## Zr-Mn-Pt compound ZrMnPt6 (P4/mmm)
Meep, on r²SCAN results
365 nm extinction ratio as a wire-grid polarizer: 32.6 dB
WGP transmittance at 365 nm: 69 %

## Li-Ag-Ga compound Li3AgGa (P21/m)
r²SCAN results
modulus of rigidity: 24 GPa
elastic modulus (E): 59 GPa

## Tc-Al compound Tc4Al3 (I4/mmm)
r²SCAN results
electrical resistivity of a square nanowire 8 nm wide at 300 K (r2SCAN, with any SOC correction): 30.7 micro-ohm cm
r2SCAN Drude scattering time τ of electrons at 300 K, including any SOC correction: 20.0 fs
ρph(77 K) from Ziman's formula (r2SCAN, with any SOC correction): 2.49 micro-ohm cm
r²SCAN intraband plasma frequency with spin-orbit coupling correction, if any: 3.26 eV
relative temperature coefficient of the electron-phonon resistivity, d(ln ρ)/dT, at 300 K: 0.390 % per K
resistivity anisotropy ρ_max/ρ_min (r2SCAN, with any spin-orbit correction): 5.20

## Ni2Mo3O8 (nickel molybdenum oxide) (P63mc)
r²SCAN+U results
remark: the magnetic order is undecided
magnetic moment per atom: 0.3 μ_B/atom